{"formula": "Ca3GeN", "sg": "#221", "case": "no spin", "xc": "r²SCAN", "density [g/cm³]": 3.12, "cohesive energy [eV/atom]": 3.85, "states at Fermi level [per eV per atom]": 0.819}
{"formula": "CaN16Nb15", "sg": "#42", "xc": "r²SCAN", "density [g/cm³]": 7.98, "energy above competing phases [meV/atom]": 59, "cohesive energy [eV/atom]": 6.76, "states at Fermi level [per eV per atom]": 0.29}
{"formula": "EuMnO3", "sg": "Pnma", "xc": "r²SCAN", "density [g/cm³]": 7.53, "energy above competing phases [meV/atom]": -46, "cohesive energy [eV/atom]": 5.54, "states at Fermi level [per eV per atom]": 1.10}
{"formula": "MgCoAs2O7", "sg": "P21/c", "xc": "r2SCAN+U", "density [g/cm³]": 4.29, "energy above competing phases [meV/atom]": 4}